Calculated properties

We ran RPBE//rev-vdW-DF2 on the decomposition of adsorbed Al(CH3CH(CH2)CH3)Cl2 to surface-bound Al(CH3CH(CH2)CH3)Cl and one Cl adatom on the Al-terminated (10-11) surface of Ni2Al3 and found that its activation energy from the adsorbed reactant is 0.33 eV and its apparent activation energy relative to the gas-phase reactant is -1.15 eV.
We ran B2GP-PLYP-D3(BJ)//ωB97X-D3(BJ) on the gas-phase dissociation BMe3(OMe2) → BMe3 + Me2O (remark: not checked against measurements) and found that its BDE(0 K) is 0.15 eV.
We ran PBEsol ΔSCF on r²SCAN+rVV10 geometries on a surface Mo atom (bonded to 10 Mo, and to O of the adsorbate; 0.1 Å above the adsorbate-free surface's top heavy atom; one of 2 alike) beside intact adsorbed (3-aminopropyl)triethoxysilane on Mo(110) (clean surface) (surface coverage 0.65 nm⁻²) (remark: its lab check passed, but had no case like this) and found that its Mo 3d5/2 core-level binding energy relative to EF (calibrated against one experimental peak) is 227.84 eV and its Mo 3d5/2 core-level shift with respect to the substrate line is -0.05 eV.
When Hf on Al's site next to Hf on Al's site in α-Al2O3 in R-3c (charge +1, spin 1/2, about D3 symmetry, nucleus: Al with 6 O at 1.84 to 1.97 Å, 3.27 Å from the atom with the most spin, mean of 6 alike) is calculated with HSE06 hybrid DFT (remark: the isotropic part lacks core polarization), the smallest-magnitude principal value of the ²⁷Al hyperfine tensor is 0.29 MHz, the intermediate-magnitude principal value of the ²⁷Al hyperfine tensor is 0.45 MHz and the principal ²⁷Al hyperfine coupling of largest magnitude is 1.26 MHz.
When the reaction C2H5* + H* → C2H6(g) (recombinative desorption) at two bonded surface atoms (Ga-C2H5 and P-H) on otherwise clean GaP(110) surface (periodic cell with a 1.25 nm² cross section) is calculated with transition-state theory on rev-vdW-DF2//r²SCAN+rVV10 (remark: r2SCAN+rVV10 missed its lab check on barriers; a higher saddle may lie on the way), the decadic logarithm of the unimolecular rate constant in s⁻¹ for barrier crossing at 400 °C is 0.5, the decadic logarithm of the unimolecular rate constant in s⁻¹ for barrier crossing at 550 °C is 2.7 and the decadic logarithm of the unimolecular rate constant in s⁻¹ for barrier crossing at 700 °C is 4.2.
When an ordered monolayer of the carboxylic acid C12H25NO2 (R-COOH → RCOO* + H*, R = 11-aminoundecyl, H* on a surface anion) on uncoated AlN(10-10) substrate (3.24 molecules/nm², 1 per cell) is calculated with BEEF-vdW on rev-vdW-DF2 geometries (remark: not checked against measurements), the ΔE_rxn per molecule (vs uncoated surface + gas, negative if favourable) is -5.10 eV.
We ran HSE06 (relaxed in HSE06) on oxygen interstitial (O_i) in amorphous InGaZnO4 (at a site where it rests at charge 0 as a peroxide ion, with O bonded to Ga at 2.05 Å, and O bonded to In at 2.15 Å, In at 2.21 Å, In at 2.65 Å) (remark: a learned potential made the glass; not checked against measurements, and a related check on crystals missed; one site in one model; includes a lasting rearrangement of the glass) and found that its effective correlation energy U is -0.68 eV.
When a C atom (bonded to 4 C) of intact adsorbed dicobalt hexacarbonyl tert-butylacetylene on ZrO2(-111) (monoclinic, hydroxylated, bridging OH at 4.5 nm⁻²) (surface coverage 0.75 nm⁻²) is calculated with r²SCAN ΔSCF on r²SCAN+rVV10 geometries (remark: not checked against measurements; at best metastable, as a reacted form is lower; less sure, as electrons probably drifted into a level that the hole pulls down), the core-level C 1s binding-energy shift (relative to C bonded to 4 C in gaseous CCTBA) is -0.64 eV and the final-state (screening) part of the C 1s shift (relative to C bonded to 4 C in gaseous CCTBA) is -0.76 eV.
When amorphous TiB2 with one added Zn atom (starting positions at the largest voids, after relaxation, mean over sites) is calculated with r2SCAN meta-GGA (remark: this method missed its lab check; a learned potential made the glass; the glass settled further at some sites; an estimate, as the glass settled further at some sites; single hops understate the barrier to diffusion), the saddle-point energy of the lowest-barrier hop relative to bulk Zn is 2.23 eV.
We ran RPBE on r²SCAN geometries on one impact of a neutral 25 eV Xe atom on fluorinated monoclinic HfO2(-111) surface with 18.3 F atoms per nm² (normal-incidence trajectory, lateral offset 1.14 Å from F (1.0 Å above top) and 1.30 Å from Hf (0.5 Å below top), T = 0 K) (remark: not checked against measurements; one trajectory, not a mean; too near zero to tell its sign) and found that its E_final − E_initial (relaxed slab + outgoing species at rest vs. untouched slab + free projectile) is -0.17 eV.
We ran ωB97M-V/SMD//B3LYP-D4 on the solution-phase reaction H2O + SiH2(OH)(SiH3) → SiH(OH)2(SiH3) + H2 (solvent: water) (1 mol dm⁻³ in pure water, undissociated forms, no explicit solvent) (remark: checked against only a few measurements) and found that its ΔG of reaction (25 °C) is -78.4 kJ/mol and its ΔE_rxn (electronic) is -66.6 kJ/mol.
When the third transition state in the aqueous cleavage of the Si-O bond of Si(NH2)3-OSiH3 (a cluster model of silicon oxynitride) by H2PO4⁻ (3 further explicit waters, etchant at 1 mol/L, associative path; at this point: H transfer) is calculated with ωB97M-V/SMD//B3LYP-D4, the Wiberg bond index of the Si–O bond to the leaving group is 0.72, the IAO-derived charge of the silicon center is 1.82 e and the partial charge on the leaving oxygen from intrinsic atomic orbital analysis is -1.01 e.